Computed values

## KNbS$_{3}$ in No. 160
revPBE results
ΔE$_{f}$: -0.93 eV per atom

## TaVN2 in Pmm2, -1% uniaxial strain along [100]
DFT (PBE) results
ΔE vs. the undeformed cell: 2.486 meV/atom
uniaxial stress (tension positive): -8.083 GPa

## CoFe in No. 221
DFT-LDA results
DOS within ~0.2 eV of E$_{F}$: 0.862 states/eV per atom
average Fermi velocity: 3.016 10⁵ m/s
spin polarization P close to the Fermi level: -68.79 %
largest local spin magnetic moment μ$_{spin}$: 2.599 μ_B
experimental value: ordered moment 3.05 μB (ordered CsCl type, for Fe, approximate)

## SnGe$_{3}$Si$_{2}$N$_{8}$ in No. 6, +0.5% biaxial strain in the (001) plane
PBE+D3(BJ) results
orientationally averaged effective hole mass (harmonic average): 2.474 m0
ΔE vs. the undeformed cell: 0.504 meV/atom
mean in-plane stress (negative in compression): 1.285 GPa

## P$_{2}$Se$_{3}$ (diphosphorus triselenide) in No. 14
PBE+D3(BJ) results
CBM effective mass: 0.31 m0

## MoS$_{2}$ (molybdenum disulphide), nanosheet
revPBE results
electron affinity (EA): 4.20 eV

## LuYZrTa in No. 25, at 4 GPa
DFT (r2SCAN) results
lattice constant a: 3.203 Å
unit-cell edge length b: 5.074 Å
lattice constant c: 5.785 Å
volumetric mass density: 9.467 g cm⁻³
average nearest-neighbor distance ⟨d$_{NN}$⟩: 3.057 Å
min. Zr–1NN distance: 2.982 Å

## LiGaSTe in No. 160
DFT (PBE) results
theoretical energy band gap: 1.50 eV